| compound | case | theory | remark | binding energy with respect to atomic S (positive = exothermic binding), q = 0 → 0 [eV] |
|---|---|---|---|---|
| missing O atom with S added, near the boundary of amorphous SiO2 on amorphous InGaZnO4 | distance from interface 1 into the amorphous InGaZnO4: 1.3 Å | DFT-HSE06 | one site in one model; not checked against measurements | 4.17 |